{"formula": "InP(100)-(2×2), ending in P dimers with one H each", "case": "surface In atom (bonded to 4 P; 1.6 Å below the surface's top heavy atom; one of 8 alike)", "xc": "HSE06 ΔSCF on r2SCAN+rVV10 geometries", "remark": "its lab check passed, but had no case like this; its calibration, in a metal, may not carry over", "vacuum-referenced In 3d5/2 core-level binding energy calibrated against one experimental peak [eV]": 449.05}
{"formula": "bare (111) slab of bixbyite-phase In2O3", "case": "surface In atom (bonded to 5 O; 0.9 Å below the surface's top heavy atom; one of 12 alike)", "xc": "HSE06 ΔSCF on r2SCAN+rVV10 geometries", "remark": "its calibration, in a metal, may not carry over", "vacuum-referenced In 3d5/2 core-level binding energy calibrated against one experimental peak [eV]": 449.60}
{"formula": "InGaZnO4 (amorphous, bare surface)", "case": "surface In atom (bonded to 4 O, and to I of the adsorbate; 1.1 Å below the adsorbate-free surface's top heavy atom) beside intact adsorbed SiH2I2, adsorbed at a surface density of 0.86 × 10¹⁴ per cm²", "xc": "HSE06 ΔSCF on r2SCAN+rVV10 geometries", "remark": "its lab check passed, but had no case like this; one small patch, and a learned potential made the glass; its calibration, in a metal, may not carry over; at best metastable, as a reacted form is lower", "In 3d5/2 binding energy (referenced to the vacuum level of the adsorbate-free surface, calibrated to one measured line) [eV]": 450.07}
{"formula": "amorphous Al2O3 with 7.2 F atoms/nm²", "case": "In atom (in C2H6In; bonded to 2 C, and to 2 F of the surface) of reacted InMe3 (split into C2H6In (on F) and CH3 (on Al)), adsorbed at a surface density of 0.90 × 10¹⁴ per cm²", "xc": "PBEsol ΔSCF on r2SCAN+rVV10 geometries", "remark": "its lab check passed, but had no case like this; one small patch, and a learned potential made the glass; the surface is metastable, as it has a lower form; its calibration, in a metal, may not carry over; other products may be lower", "In 3d5/2 binding energy (referenced to the vacuum level of the adsorbate-free surface, calibrated to one measured line) [eV]": 452.29}
{"formula": "Si(100)-2×1 surface saturated with H–Si–Si–OH dimers, all oriented the same way within a row", "case": "In atom (bonded to 3 C, and to O of the surface) of intact adsorbed InMe3, adsorbed at a surface density of 0.85 × 10¹⁴ per cm²", "xc": "r2SCAN ΔSCF on r2SCAN+rVV10 geometries", "remark": "its lab check passed, but had no case like this; its calibration, in a metal, may not carry over", "In 3d5/2 binding energy (referenced to the vacuum level of the adsorbate-free surface, calibrated to one measured line) [eV]": 448.42}
{"formula": "(110) surface of molybdenum with a 2×1 superstructure of oxygen in threefold hollows at half-monolayer coverage", "case": "In atom (in CH3In; bonded to C, and to 3 Mo of the surface) of reacted InMe3 (split into CH3In (on Mo) and 2 × CH3 (on Mo)), adsorbed at a surface density of 0.89 × 10¹⁴ per cm²", "xc": "RPBE ΔSCF on r2SCAN+rVV10 geometries", "remark": "its lab check passed, but had no case like this; its calibration, in a metal, may not carry over; other products may be lower", "In 3d5/2 BE (vs. EF, one-point calibration to experiment) [eV]": 444.55}
{"formula": "silanol-terminated SiO2 (α-cristobalite, (101) face) with 4.9 single ≡Si–OH sites per nm²", "case": "In atom (bonded to 3 C, and to O of the surface) of intact adsorbed InMe3, adsorbed at a surface density of 0.61 × 10¹⁴ per cm²", "xc": "r2SCAN ΔSCF on r2SCAN+rVV10 geometries", "remark": "its lab check passed, but had no case like this; its calibration, in a metal, may not carry over", "In 3d5/2 binding energy (referenced to the vacuum level of the adsorbate-free surface, calibrated to one measured line) [eV]": 449.49}